DFT results

We ran r²SCAN on Ba2 Cr1 H6 (space group #225) and found that its states at the Fermi level is 0.30 per eV per atom.
When Al9 Fe3 Y2 (space group #63) is calculated with r²SCAN, the energy of formation is -0.4 eV/atom.
When La2Pt4AgZn3 (space group P-4m2) is calculated with r²SCAN, the calculated band gap with spin-orbit coupling is 0.00 eV.
We ran r2SCAN+rVV10 on C19H16BrNO (space group P21) and found that its nearest neighbours (H–N) is 1.02 Å, its nearest neighbours (C–H) is 1.08 Å, its nearest neighbours (C–O) is 1.23 Å, its nearest neighbours (C–N) is 1.37 Å, its nearest neighbours (C–C) is 1.38 Å and its nearest neighbours (C–Br) is 1.90 Å.
We ran r2SCAN+U on B3 Eu1 Ni1 O7 (space group #67) and found that its nearest neighbours (B–O) is 1.41 Å, its nearest neighbours (Ni–O) is 1.96 Å and its nearest neighbours (Eu–O) is 2.47 Å.
We ran r²SCAN on Hf3 Mn2 Zn1 (space group #123) and found that its resistivity times mean free path along worst axis is 32.8 ×10⁻¹⁶ Ω m² and its spin polarisation of current is 8 %.
When Li2 Si1 (space group #166) is calculated with r²SCAN, the daylight through a 10 nm film is 60 %, the width of hyperbolic range is 0.44 eV and the mean interband ε2 from 800 to 2500 nm is 6.8.
We ran r²SCAN on Ni2 Y4 Zn5 (space group #10) and found that its states at the Fermi level is 0.70 per eV per atom.